{"compound": "WReS4", "space_group": "P-6m2", "method": "PBEsol", "near-Fermi-level density of states (DOS, window half-width ≈ 0.2 eV) [states/eV per atom]": 0.616}
{"compound": "TiW", "space_group": "Pm-3m", "system": "+1% biaxial strain parallel to (001)", "method": "PBEsol", "near-Fermi-level density of states (DOS, window half-width ≈ 0.2 eV) [states/eV per atom]": 1.632, "average electron speed at the Fermi level [10⁵ m/s]": 4.517, "total energy per atom referenced to zero strain [meV/atom]": 2.210, "average in-plane stress (tensile positive) [GPa]": 1.892}
{"compound": "CoNiAl2", "space_group": "Pm", "method": "LAK", "near-Fermi-level density of states (DOS, window half-width ≈ 0.2 eV) [states/eV per atom]": 0.536, "spin polarization near the Fermi level [%]": -34.54, "maximum site-projected spin moment [μB]": 1.333}
{"compound": "SrAu5", "space_group": "P6/mmm", "method": "LDA", "near-Fermi-level density of states (DOS, window half-width ≈ 0.2 eV) [states/eV per atom]": 0.374}
{"compound": "Mg2Co3O5", "space_group": "I-4m2", "method": "PBEsol", "near-Fermi-level density of states (DOS, window half-width ≈ 0.2 eV) [states/eV per atom]": 0.640, "spin polarization near the Fermi level [%]": -27.99, "maximum site-projected spin moment [μB]": 2.251}
{"compound": "PtMnO4", "space_group": "Cmmm", "method": "rVV10", "near-Fermi-level density of states (DOS, window half-width ≈ 0.2 eV) [states/eV per atom]": 0.332, "spin polarization near the Fermi level [%]": 17.96, "maximum site-projected spin moment [μB]": 2.625}
{"compound": "SrPtSb", "space_group": "P-6m2", "system": "+1.5% biaxial strain parallel to (0001)", "method": "PBE", "near-Fermi-level density of states (DOS, window half-width ≈ 0.2 eV) [states/eV per atom]": 0.498, "average electron speed at the Fermi level [10⁵ m/s]": 5.842, "average in-plane stress (tensile positive) [GPa]": 2.328}
{"compound": "AlP", "space_group": "Fm-3m", "system": "fixed AlAs cell", "method": "PBE", "near-Fermi-level density of states (DOS, window half-width ≈ 0.2 eV) [states/eV per atom]": 0.428, "average electron speed at the Fermi level [10⁵ m/s]": 6.129}
{"compound": "rutile VO2", "space_group": "P4_2/mnm", "system": "P = 5 GPa", "method": "PBEsol", "near-Fermi-level density of states (DOS, window half-width ≈ 0.2 eV) [states/eV per atom]": 0.824}
{"compound": "BaMgPCl", "space_group": "P4/nmm", "method": "LDA", "near-Fermi-level density of states (DOS, window half-width ≈ 0.2 eV) [states/eV per atom]": 0.154}
{"compound": "YNi2B2C", "space_group": "I4/mmm", "system": "-3% strain along [001], no Poisson relaxation", "method": "PBE", "near-Fermi-level density of states (DOS, window half-width ≈ 0.2 eV) [states/eV per atom]": 0.419, "total energy per atom referenced to zero strain [meV/atom]": 8.243, "longitudinal stress in uniaxial tension (+) or compression (−) [GPa]": -8.322}
{"compound": "HfSnS3Se", "space_group": "Cm", "system": "+2% biaxial strain parallel to (001)", "method": "PBE", "remark": "doubtful", "near-Fermi-level density of states (DOS, window half-width ≈ 0.2 eV) [states/eV per atom]": 0.087}
{"compound": "PtNi3Ge4", "space_group": "R3", "method": "r2SCAN", "near-Fermi-level density of states (DOS, window half-width ≈ 0.2 eV) [states/eV per atom]": 0.374}
{"compound": "ordered In0.5Ga0.5Bi", "space_group": "P3m1", "system": "fixed InGaSb2 cell", "method": "PBE", "near-Fermi-level density of states (DOS, window half-width ≈ 0.2 eV) [states/eV per atom]": 0.087}
{"compound": "La4TiCAs4", "space_group": "P-6m2", "method": "PBE", "remark": "doubtful", "near-Fermi-level density of states (DOS, window half-width ≈ 0.2 eV) [states/eV per atom]": 0.327}
{"compound": "NbWS2Se2", "system": "2D form, +4.5% in-plane biaxial strain", "method": "GFN1-xTB (tight binding)", "near-Fermi-level density of states (DOS, window half-width ≈ 0.2 eV) [states/eV per atom]": 0.945, "total energy per atom referenced to zero strain [meV/atom]": 34.30, "mean normal membrane stress (tension positive) [N/m]": 3.412}
{"compound": "HfMo3N4", "space_group": "C2/m", "system": "uniaxial strain ε = +1.2% along [100]", "method": "PBE", "near-Fermi-level density of states (DOS, window half-width ≈ 0.2 eV) [states/eV per atom]": 0.392, "total energy per atom referenced to zero strain [meV/atom]": 2.703, "longitudinal stress in uniaxial tension (+) or compression (−) [GPa]": 6.864}
{"compound": "YAgGe", "space_group": "P-62m", "system": "uniaxial strain ε = -3% along [11-20]", "method": "LDA", "remark": "doubtful: the k-mesh, or the interpolation on it, may be too coarse", "near-Fermi-level density of states (DOS, window half-width ≈ 0.2 eV) [states/eV per atom]": 0.142}
{"compound": "Ni4N", "space_group": "P-43m", "method": "revTPSS", "near-Fermi-level density of states (DOS, window half-width ≈ 0.2 eV) [states/eV per atom]": 0.921}
{"compound": "Fe2P-type Ni2P", "method": "r2SCAN", "near-Fermi-level density of states (DOS, window half-width ≈ 0.2 eV) [states/eV per atom]": 0.559}
{"compound": "rutile WO2", "space_group": "P42/mnm", "method": "revPBE", "near-Fermi-level density of states (DOS, window half-width ≈ 0.2 eV) [states/eV per atom]": 0.308}
{"compound": "BaTiSe3", "space_group": "Amm2", "method": "WC", "remark": "doubtful", "near-Fermi-level density of states (DOS, window half-width ≈ 0.2 eV) [states/eV per atom]": 0.158}
{"compound": "Al5Co2MnPtNi", "space_group": "Pm", "method": "PBEsol", "remark": "doubtful", "near-Fermi-level density of states (DOS, window half-width ≈ 0.2 eV) [states/eV per atom]": 0.487}
{"compound": "Fe2Si", "space_group": "P6_3/mmc", "method": "LDA", "near-Fermi-level density of states (DOS, window half-width ≈ 0.2 eV) [states/eV per atom]": 0.893, "spin polarization near the Fermi level [%]": -44.28, "maximum site-projected spin moment [μB]": 2.235}